ordered ScTa0.5Nb0.5O4 (C2) | GGA-PBE | average distance d_avg from Sc to the 8 nearest atoms 2.263 Å
rocksalt BaO(001) slab, 11.2 Å thick film | DFT-LDA (remark: doubtful: it includes the strain energy of another functional's geometry) | surface energy σ 0.45 J/m²
WNbTe4 (Cm), sheet, 2-layer-thick film | rVV10 | calculated E_gap 0.00 eV
PtPd2NiSi4 (Pm), neutral Pd-on-Pt antisite (site 1 of 2), 32-atom cell, from the pure elements | r²SCAN (remark: doubtful: it includes the strain energy of another functional's geometry) | formation energy E_f 0.41 eV
ordered Hf0.5Ti0.5NBr0.75Cl0.25 (Pm) | DFT-LDA (remark: doubtful) | reciprocal of the direction-averaged inverse hole effective mass 0.440 mₑ
GeSSe (P3m1), sheet, 3 layers | HSE | calculated E_gap 0.45 eV
Ta2O5(010) slab (Pmmn), 6.5 Å thick film | rev-vdW-DF2 | ionization energy 5.81 eV
TiHf2CN2(11-20) slab (P3m1), 7.9 Å thick film | GGA-PBEsol | surface energy σ 3.29 J/m²